Simulation summary

diamond cubic Si (space group Fd-3m), N on Si's site next to Zn on Si's site, charge 0, spin 1/2, about Cs symmetry, nucleus: Si with 4 Si at 2.36 to 2.38 Å, 3.86 Å from the atom with the most spin, mean of 2 alike by DD-PBE0 on HSE06 geometries (remark: the isotropic part lacks core polarization) => isotropic ²⁹Si hyperfine coupling a -9.71 MHz, axial ²⁹Si hyperfine coupling b (A∥ = a + 2b) -4.18 MHz